DFT results

formula  space group  system  method  result
RuNb3N4  P3m1, No. 156  tin incorporated on the niobium sublattice (SnNb) (site 1 of 3), 8.33% Sn doping, -0.75% biaxial strain in the (0001) plane  r2SCAN meta-GGA  density of electronic states g(E) within roughly 0.4 eV on either side of the Fermi level 0.367 states/eV per atom
α-silicon nitride  P31c, No. 159  neutral nitrogen vacancy defect (VN) (site 2 of 4), Si-rich limit, 28-atom supercell  DFT (PBEsol)  formation energy 3.5 eV
Nb2O5  Pmmn  (010) surface, 6.5 Å film  DFT (PBEsol)  surface energy γ 0.8 J/m2
Ta3Ti  Cmmm  -  DFT (PBE)  density of electronic states g(E) within roughly 0.2 eV on either side of the Fermi level 1.667 states/eV per atom; mean Fermi velocity ⟨v_F⟩ 3.325 10⁵ m/s